Computed values

Q: What does OFR2 give for tetragonal barium palladium tin silicide BaPdSnSi<sub>2</sub> in #107?
A: The density of states within about 0.2 eV of the Fermi level is 0.360 states/eV per atom.